MnFeGe in Pmmn, (100) surface, ending in half a plane of MnFeGe over MnFeGe by DFT-r2SCAN => surface energy 1.50 J/m2
Cs4Zn3F10 in Cmce, (010) surface, ending in CsF over Zn by DFT-r2SCAN => surface energy 0.21 J/m2
iridarsenite (iridium diarsenide) in P21/c, #14, (010) face, top layer As, then Ir by DFT-r2SCAN => surface energy 1.51 J/m2
Y5Al in P4/mmm, #123, (100) face, top layer a half-occupied layer of Y, then Y2Al by DFT-r2SCAN => surface energy 1.14 J/m2
La3Pd4Zn4 in Immm, #71, (100) face, top layer La3Pd4Zn4, then La3Pd4Zn4 by DFT-r2SCAN => surface energy 1.18 J/m2
scandium oxysulfide (Sc2O2S) in P63/mmc, #194, (0001) face, top layer O, then Sc by DFT-r2SCAN => surface energy 0.98 J/m2
Sr2Cu2HfS5 in C2/m, #12, (31-1) face, top layer Cu, then SrS by DFT-r2SCAN => surface energy 0.46 J/m2
wurtsalt ZnZrN2 in P3m1, #156, (11-20) face, top layer ZnZrN2, then ZnZrN2 by DFT-r2SCAN => surface energy 1.59 J/m2
manganese mononitride (MnN) in Pmmn, #59, (010) face, top layer N, then Mn by DFT-r2SCAN => surface energy 1.46 J/m2
Zr3C in R-3m, #166, (01-12) face, top layer Zr, then ZrC by DFT-r2SCAN => surface energy 1.94 J/m2
ScPdSi in Pnma, #62, (001) face, top layer Pd, then Si by DFT-r2SCAN => surface energy 1.86 J/m2
magnesium sulfate (MgSO4) in Pnma, #62, (021) face, top layer 0.5 O (out of MgSO2), then a half-occupied layer of O, a half-occupied layer of O, MgSO1.5 (out of MgSO2) and O by DFT-r2SCAN => surface energy 0.54 J/m2